Relaxed structures from a DFT study of Bi on As's site at the Ga core of the perfect 60° dislocation in GaAs (F-43m)

They can include metastable forms and reference structures, such as a clean host or a free molecule. Learned potentials proposed many of the starting structures, and made any amorphous part.

The defect in the dipole's cell (As287BiGa288, charge +2), relaxed in r2SCAN:
576
Lattice="18.9511 -19.7375 -0.8986 22.6495 19.7375 0.508 0 0 16.0337" pbc="T T T"
As 24.806 -0.427 -0.23
As 23.004 -3.706 0.005
Ga 18.329 -2.876 -0.012
Ga 25.309 -2.861 0.008
Ga 23.182 -6.171 0.137
As 16.089 -3.751 0.078
As 20.646 -16.86 0.211
Ga 23.024 -16.026 0.206
As 23.187 -13.561 0.236
As 25.598 -10.286 0.229
Ga 20.931 -9.451 0.221
As 20.873 -6.989 0.158
As 27.942 -6.952 0.203
Ga 16.268 -6.192 0.218
Bi 30.391 -3.375 0.155
Ga 16.134 -16.028 0.268
As 16.282 -13.576 0.33
Ga 25.55 -12.773 0.251
Ga 18.585 -12.738 0.266
As 18.626 -10.282 0.267
Ga 27.942 -9.461 0.269
Ga 30.31 -6.134 0.275
Ga 14.07 -9.482 0.386
As 14.011 -7.059 0.387
Ga 11.643 -3.013 0.407
As 11.136 -0.64 0.382
As 11.785 -10.29 0.515
Ga 33.094 -2.678 0.516
Ga 9.476 -6.368 0.62
As 7.163 -7.049 0.728
As 9.471 -3.986 0.75
As 40.436 -0.433 0.666
As 33.585 -0.265 0.743
Ga 35.968 0.469 0.694
As 36.476 2.886 0.842
Ga 5.177 -2.852 0.879
Ga 1.203 0.442 1.048
Ga 32.135 3.969 1.013
Ga 34.444 7.042 0.964
As 5.712 -0.437 1.074
Ga 8.134 0.337 1.068
As 8.821 2.746 1.138
As 32.13 6.356 1.067
As 29.899 3.107 1.151
Ga 27.562 7.075 1.247
Ga 29.815 10.281 1.167
Ga 11.355 3.453 1.265
As 11.314 6.001 1.25
Ga 13.652 6.918 1.327
As 13.659 9.436 1.276
As 27.522 9.496 1.262
Ga 25.335 13.591 1.342
Ga 25.44 3.752 1.422
As 18.403 6.152 1.41
As 25.309 6.195 1.359
Ga 20.708 6.982 1.407
As 20.669 9.445 1.379
Ga 16.002 10.264 1.351
Ga 22.972 10.284 1.354
As 23.031 12.741 1.383
As 16.074 12.754 1.356
Ga 18.432 13.558 1.398
As 25.513 16.044 1.424
As 14.441 -0.538 1.542
As 16.25 2.834 1.464
As 23.206 2.862 1.511
Ga 18.552 3.686 1.495
As 18.64 16.023 1.463
Ga 21.009 16.866 1.468
As 21.355 -0.437 1.75
Ga 16.673 0.389 1.667
Ga 23.613 0.423 1.738
As 28.236 -0.32 1.807
As 19.508 -3.714 2.015
Ga 21.787 -2.879 1.979
Ga 30.272 0.888 2.048
As 26.558 -3.656 2.078
Ga 14.926 -2.921 2.062
Ga 19.539 -16.022 2.223
Ga 22.042 -12.733 2.241
As 22.093 -10.267 2.228
Ga 24.424 -9.454 2.223
As 17.419 -7.011 2.224
As 24.387 -6.976 2.158
Ga 19.699 -6.17 2.153
Ga 26.718 -6.14 2.186
Ga 28.858 -2.72 2.24
As 17.205 -16.881 2.262
As 19.712 -13.563 2.265
Ga 15.183 -12.73 2.347
As 29.119 -10.325 2.294
Ga 17.485 -9.46 2.275
As 31.491 -6.925 2.33
As 15.2 -10.295 2.376
Ga 12.872 -6.265 2.408
As 12.743 -3.852 2.393
Ga 10.64 -9.522 2.541
Ga 33.866 -6.132 2.454
As 34.078 -3.644 2.544
As 10.614 -7.124 2.599
Ga 36.494 -2.864 2.59
As 36.995 -0.428 2.695
Ga 39.367 0.42 2.683
Ga 6.076 -6.206 2.755
Ga 8.464 -3.088 2.793
Ga 32.58 0.725 2.778
As 6.164 -3.776 2.861
Ga 35.461 3.79 2.864
As 35.54 6.212 2.948
As 2.277 -0.412 3.049
As 33.17 3.084 2.985
As 9.047 -0.723 3.095
Ga 4.652 0.44 3.076
As 5.205 2.866 3.108
Ga 7.653 3.623 3.137
Ga 30.996 7.116 3.093
As 30.965 9.516 3.15
Ga 28.762 3.901 3.176
As 7.759 6.112 3.162
As 28.717 6.309 3.233
Ga 10.139 6.887 3.234
As 12.665 2.708 3.308
Ga 12.497 10.294 3.273
Ga 26.394 10.307 3.281
As 26.428 12.743 3.331
Ga 13.144 0.243 3.424
As 26.584 2.94 3.441
Ga 14.986 3.636 3.424
As 14.878 6.119 3.356
As 21.879 6.161 3.417
Ga 17.204 6.964 3.401
Ga 24.157 7.011 3.367
As 17.181 9.442 3.364
As 24.111 9.461 3.351
Ga 19.508 10.263 3.382
As 19.578 12.73 3.401
Ga 21.905 13.567 3.396
Ga 24.442 16.893 3.442
As 19.761 2.858 3.525
Ga 22.037 3.705 3.499
As 22.11 16.026 3.465
As 17.891 -0.443 3.718
Ga 20.154 0.412 3.714
Ga 27.019 0.532 3.75
As 24.809 -0.427 3.787
As 22.988 -3.707 4.022
Ga 18.329 -2.876 3.996
Ga 25.289 -2.869 4.032
Ga 23.18 -6.172 4.146
As 16.089 -3.751 4.086
As 20.648 -16.858 4.221
Ga 23.027 -16.023 4.215
As 23.191 -13.556 4.245
As 25.608 -10.273 4.237
Ga 20.929 -9.453 4.229
As 20.871 -6.991 4.167
As 27.958 -6.922 4.214
Ga 16.267 -6.192 4.226
As 30.329 -3.434 4.229
Ga 16.122 -16.036 4.276
As 16.277 -13.582 4.339
Ga 25.556 -12.764 4.259
Ga 18.581 -12.741 4.274
As 18.624 -10.285 4.276
Ga 27.956 -9.443 4.277
Ga 30.298 -5.995 4.283
Ga 14.07 -9.482 4.394
As 14.011 -7.059 4.396
Ga 11.643 -3.012 4.415
As 11.136 -0.64 4.389
As 11.785 -10.29 4.524
Ga 32.884 -2.733 4.51
Ga 9.477 -6.368 4.628
As 7.164 -7.049 4.736
As 40.441 -0.433 4.679
As 33.507 -0.313 4.747
Ga 35.919 0.444 4.702
As 9.471 -3.986 4.757
As 36.461 2.868 4.85
Ga 5.177 -2.852 4.888
Ga 32.138 3.968 5.02
Ga 34.444 7.042 4.972
As 5.712 -0.437 5.083
Ga 8.134 0.337 5.076
Ga 1.206 0.444 5.059
As 8.821 2.746 5.147
As 32.13 6.356 5.075
As 29.902 3.107 5.162
Ga 29.815 10.281 5.175
Ga 11.355 3.452 5.274
As 11.315 6 5.26
Ga 13.653 6.912 5.341
Ga 27.562 7.076 5.254
As 13.664 9.428 5.294
As 27.523 9.496 5.269
Ga 25.437 3.758 5.438
As 18.403 6.152 5.419
As 25.308 6.2 5.371
Ga 20.708 6.983 5.416
As 20.669 9.445 5.387
Ga 16.005 10.266 5.361
Ga 22.972 10.285 5.362
As 23.031 12.742 5.392
As 16.071 12.756 5.368
Ga 18.431 13.554 5.409
Ga 25.335 13.591 5.351
As 25.513 16.043 5.433
As 16.249 2.834 5.472
As 23.204 2.863 5.521
Ga 18.551 3.687 5.503
As 18.653 16.019 5.485
Ga 21.017 16.865 5.483
As 14.44 -0.538 5.55
Ga 16.671 0.389 5.675
Ga 23.61 0.423 5.746
As 21.352 -0.436 5.76
As 28.266 -0.356 5.786
As 19.502 -3.715 6.026
Ga 21.779 -2.879 5.993
As 26.596 -3.654 6.069
Ga 14.924 -2.921 6.07
Ga 28.947 -2.774 6.15
Ga 30.264 0.898 6.086
Ga 19.537 -16.022 6.23
Ga 22.042 -12.733 6.249
As 22.094 -10.266 6.236
Ga 24.425 -9.452 6.231
As 17.418 -7.012 6.232
As 24.387 -6.975 6.166
Ga 19.698 -6.171 6.162
Ga 26.715 -6.135 6.192
As 17.2 -16.882 6.27
As 19.711 -13.563 6.273
As 29.12 -10.318 6.302
Ga 17.484 -9.46 6.284
As 31.479 -6.89 6.317
Ga 15.181 -12.731 6.355
As 15.2 -10.296 6.385
Ga 12.871 -6.264 6.416
As 12.741 -3.852 6.401
Ga 10.64 -9.522 6.549
Ga 33.856 -6.124 6.464
As 34.022 -3.638 6.519
As 10.614 -7.124 6.607
Ga 36.459 -2.863 6.581
As 36.975 -0.431 6.698
Ga 39.356 0.42 6.687
Ga 6.078 -6.206 6.763
Ga 8.466 -3.089 6.801
Ga 32.57 0.726 6.797
As 6.166 -3.776 6.868
Ga 35.46 3.787 6.872
As 33.17 3.082 6.994
As 35.54 6.21 6.957
As 9.049 -0.723 7.102
As 2.279 -0.412 7.059
Ga 4.654 0.441 7.086
As 5.207 2.867 7.117
Ga 7.654 3.625 7.145
Ga 30.996 7.115 7.101
Ga 28.761 3.904 7.182
As 7.761 6.115 7.17
As 28.716 6.311 7.241
Ga 10.14 6.891 7.242
As 30.965 9.516 7.158
As 12.666 2.707 7.317
Ga 12.49 10.315 7.268
Ga 26.395 10.305 7.29
As 26.43 12.742 7.339
Ga 13.144 0.242 7.434
As 26.594 2.917 7.439
Ga 14.987 3.634 7.434
As 14.88 6.117 7.367
As 21.879 6.161 7.425
Ga 17.205 6.964 7.41
Ga 24.156 7.016 7.376
As 17.182 9.442 7.374
As 24.111 9.463 7.36
Ga 19.51 10.262 7.392
As 19.578 12.728 7.412
Ga 21.905 13.566 7.405
As 19.759 2.859 7.533
Ga 22.035 3.705 7.507
As 22.114 16.024 7.478
Ga 24.445 16.893 7.453
As 17.889 -0.443 7.726
Ga 20.151 0.413 7.721
Ga 27.04 0.499 7.737
As 24.816 -0.43 7.787
As 23.004 -3.705 8.022
Ga 18.323 -2.877 8.005
Ga 25.314 -2.869 8.026
As 16.084 -3.752 8.095
As 20.646 -16.858 8.228
Ga 23.026 -16.022 8.223
As 25.608 -10.272 8.246
Ga 20.93 -9.452 8.237
As 20.872 -6.99 8.175
As 27.959 -6.919 8.22
Ga 16.267 -6.193 8.235
Ga 23.18 -6.17 8.153
As 30.339 -3.437 8.202
Ga 16.121 -16.037 8.284
As 16.276 -13.582 8.347
As 23.191 -13.556 8.253
Ga 25.556 -12.763 8.268
Ga 18.581 -12.741 8.282
As 18.624 -10.284 8.284
Ga 27.956 -9.439 8.286
Ga 30.303 -5.994 8.289
Ga 14.069 -9.482 8.402
As 14.01 -7.06 8.404
Ga 11.643 -3.013 8.424
As 11.136 -0.641 8.399
As 11.785 -10.291 8.532
Ga 32.881 -2.742 8.516
Ga 9.477 -6.368 8.637
As 7.164 -7.049 8.744
As 40.432 -0.433 8.683
Ga 35.915 0.441 8.713
As 9.471 -3.986 8.766
As 33.506 -0.32 8.758
Ga 5.182 -2.852 8.896
As 36.46 2.866 8.858
Ga 32.138 3.968 9.028
Ga 34.444 7.042 8.98
As 5.716 -0.437 9.091
Ga 8.138 0.338 9.084
Ga 1.201 0.443 9.066
As 32.13 6.356 9.083
As 8.823 2.748 9.155
As 29.901 3.11 9.169
Ga 29.815 10.281 9.183
Ga 11.356 3.454 9.282
As 11.315 6.003 9.267
Ga 13.651 6.921 9.345
Ga 27.563 7.073 9.264
As 13.659 9.442 9.293
As 27.523 9.494 9.279
Ga 25.441 3.752 9.431
As 18.404 6.151 9.427
As 25.309 6.195 9.374
Ga 20.709 6.981 9.424
As 20.671 9.443 9.396
Ga 16.003 10.27 9.367
Ga 22.974 10.283 9.372
As 23.034 12.74 9.4
As 16.067 12.76 9.373
Ga 18.427 13.556 9.415
Ga 25.337 13.59 9.358
As 25.519 16.042 9.44
As 16.25 2.831 9.48
As 23.206 2.862 9.525
Ga 18.552 3.686 9.512
As 18.63 16.022 9.479
Ga 21.003 16.866 9.485
As 14.44 -0.538 9.559
Ga 16.672 0.387 9.684
Ga 23.611 0.422 9.746
As 21.352 -0.437 9.762
As 28.264 -0.356 9.79
As 19.502 -3.715 10.029
Ga 21.779 -2.879 9.989
As 26.595 -3.654 10.072
Ga 14.924 -2.921 10.08
Ga 28.947 -2.775 10.115
Ga 30.263 0.899 10.085
Ga 19.536 -16.022 10.239
As 22.094 -10.267 10.244
Ga 24.425 -9.452 10.239
As 17.418 -7.012 10.24
As 24.387 -6.975 10.173
Ga 19.698 -6.171 10.17
Ga 26.715 -6.135 10.197
As 17.2 -16.883 10.278
As 19.711 -13.563 10.281
Ga 22.042 -12.733 10.257
As 29.12 -10.319 10.309
Ga 17.484 -9.461 10.291
As 31.478 -6.89 10.325
Ga 15.181 -12.731 10.363
As 15.2 -10.296 10.393
Ga 12.872 -6.265 10.425
As 12.741 -3.853 10.411
Ga 33.856 -6.125 10.473
As 34.02 -3.639 10.529
Ga 10.64 -9.522 10.558
As 10.614 -7.124 10.616
Ga 36.459 -2.864 10.589
As 36.974 -0.431 10.708
Ga 39.355 0.42 10.695
Ga 6.077 -6.206 10.771
Ga 8.465 -3.089 10.81
Ga 32.568 0.728 10.802
As 6.166 -3.776 10.878
Ga 35.461 3.788 10.879
As 33.17 3.083 11.002
As 35.539 6.21 10.965
As 9.048 -0.723 11.111
As 2.28 -0.412 11.062
Ga 4.655 0.441 11.091
As 5.207 2.867 11.124
Ga 30.997 7.116 11.109
Ga 7.654 3.625 11.153
Ga 28.765 3.901 11.193
As 7.761 6.115 11.178
Ga 10.14 6.89 11.25
As 30.965 9.516 11.166
As 12.666 2.707 11.325
As 28.718 6.309 11.252
Ga 12.49 10.315 11.275
Ga 26.394 10.306 11.297
As 26.429 12.742 11.348
Ga 13.143 0.242 11.442
As 26.589 2.933 11.441
Ga 14.987 3.633 11.44
As 14.88 6.115 11.369
As 21.88 6.16 11.434
Ga 17.205 6.964 11.416
Ga 24.159 7.009 11.384
As 17.182 9.442 11.379
As 24.112 9.458 11.369
Ga 19.51 10.262 11.398
As 19.579 12.728 11.414
Ga 21.906 13.566 11.411
As 19.762 2.858 11.541
Ga 22.038 3.704 11.514
As 22.116 16.024 11.474
Ga 24.447 16.892 11.455
As 17.892 -0.443 11.735
Ga 20.154 0.411 11.728
Ga 27.022 0.525 11.724
As 24.809 -0.428 11.788
As 22.988 -3.708 12.021
Ga 18.329 -2.877 12.013
Ga 25.288 -2.87 12.018
As 16.089 -3.751 12.103
As 20.648 -16.858 12.235
Ga 23.027 -16.023 12.231
Ga 20.928 -9.453 12.245
As 20.871 -6.991 12.183
As 27.956 -6.924 12.225
Ga 16.268 -6.192 12.243
Ga 23.179 -6.172 12.16
As 30.325 -3.433 12.171
Ga 16.122 -16.036 12.293
As 23.191 -13.556 12.261
Ga 25.556 -12.764 12.276
Ga 18.581 -12.741 12.291
As 18.624 -10.285 12.292
As 25.607 -10.274 12.254
Ga 27.956 -9.444 12.295
Ga 30.295 -5.996 12.295
As 16.276 -13.582 12.355
Ga 14.07 -9.482 12.411
As 14.011 -7.059 12.413
Ga 11.643 -3.013 12.434
As 11.136 -0.641 12.408
As 11.786 -10.29 12.54
Ga 32.886 -2.734 12.526
Ga 9.477 -6.368 12.646
As 40.442 -0.433 12.687
Ga 35.92 0.445 12.724
As 7.164 -7.05 12.753
As 9.471 -3.986 12.776
As 33.504 -0.313 12.766
Ga 5.178 -2.852 12.904
As 36.46 2.869 12.866
Ga 32.139 3.971 13.035
Ga 34.445 7.043 12.989
As 5.713 -0.437 13.099
Ga 8.135 0.337 13.093
Ga 1.207 0.444 13.071
As 32.131 6.358 13.092
As 8.821 2.746 13.163
As 29.906 3.104 13.182
Ga 29.815 10.28 13.192
Ga 11.355 3.452 13.29
As 11.315 5.999 13.274
Ga 13.654 6.91 13.348
Ga 27.562 7.076 13.271
As 13.666 9.425 13.29
As 27.522 9.496 13.287
Ga 25.443 3.747 13.448
As 18.403 6.151 13.435
As 25.31 6.192 13.385
Ga 20.709 6.982 13.432
As 20.669 9.444 13.404
Ga 16.005 10.266 13.373
Ga 22.973 10.283 13.379
As 23.032 12.741 13.407
As 16.071 12.756 13.379
Ga 18.432 13.554 13.42
Ga 25.335 13.591 13.367
As 25.513 16.043 13.449
As 16.25 2.834 13.489
As 23.206 2.862 13.534
Ga 18.552 3.686 13.52
As 18.656 16.018 13.472
Ga 21.02 16.865 13.485
As 14.441 -0.538 13.567
Ga 16.673 0.388 13.693
As 21.354 -0.438 13.773
As 28.236 -0.3 13.77
Ga 23.613 0.423 13.753
As 19.508 -3.714 14.041
Ga 21.787 -2.879 14.003
Ga 28.843 -2.704 13.997
As 26.551 -3.658 14.057
Ga 14.926 -2.921 14.088
Ga 30.269 0.895 14.113
Ga 19.539 -16.022 14.246
Ga 24.424 -9.455 14.247
As 17.419 -7.012 14.249
As 24.386 -6.977 14.182
Ga 19.699 -6.17 14.179
Ga 26.716 -6.142 14.202
As 17.205 -16.881 14.285
As 19.712 -13.563 14.289
Ga 22.042 -12.733 14.265
As 22.093 -10.267 14.252
As 29.12 -10.325 14.318
Ga 17.485 -9.46 14.3
As 31.494 -6.928 14.312
Ga 15.182 -12.73 14.372
As 15.2 -10.295 14.401
Ga 12.872 -6.265 14.433
As 12.743 -3.853 14.419
Ga 33.866 -6.13 14.482
As 34.08 -3.639 14.515
Ga 10.64 -9.522 14.566
As 10.614 -7.124 14.624
Ga 36.498 -2.867 14.577
As 36.996 -0.43 14.709
Ga 39.367 0.421 14.698
Ga 6.076 -6.206 14.78
Ga 8.464 -3.089 14.819
Ga 32.585 0.726 14.819
As 6.164 -3.776 14.886
Ga 35.462 3.789 14.888
As 33.169 3.088 15.011
As 35.54 6.211 14.973
As 9.047 -0.723 15.12
As 2.277 -0.412 15.072
Ga 4.653 0.44 15.101
As 5.205 2.866 15.133
Ga 30.996 7.115 15.119
Ga 7.653 3.623 15.161
Ga 28.761 3.906 15.197
As 7.759 6.112 15.186
As 30.965 9.516 15.175
As 12.666 2.708 15.334
As 28.716 6.313 15.258
Ga 10.139 6.887 15.257
Ga 12.5 10.292 15.268
Ga 26.394 10.306 15.306
Ga 14.986 3.636 15.449
As 14.878 6.119 15.38
As 21.879 6.16 15.442
Ga 17.204 6.964 15.425
Ga 24.158 7.011 15.391
As 17.181 9.441 15.388
As 24.111 9.46 15.376
Ga 19.508 10.263 15.407
As 19.577 12.73 15.425
As 26.429 12.742 15.356
Ga 21.905 13.567 15.42
Ga 13.144 0.242 15.45
As 19.762 2.858 15.55
As 26.593 2.922 15.459
Ga 22.037 3.704 15.524
As 22.11 16.026 15.488
Ga 24.442 16.893 15.466
As 17.893 -0.443 15.743
Ga 20.156 0.412 15.738
Ga 27.024 0.504 15.76
